r²SCAN run on NbPt2Zn [P4/mmm], (101) surface, ending in Pt over Nb and, on the other side, ending in Zn over Pt finished: average surface energy = 2.18 J m-2, mean direction-averaged surface stress (tensile positive) = 2.7 N/m
r²SCAN run on tantalum oxide (TaO2) [Pbca, no. 61], (302) surface, terminated by 0.125 O (out of TaO2), with half a layer of TaO2, TaO1.875 (out of TaO2) and TaO2 beneath finished: specific surface energy = 1.7 J m-2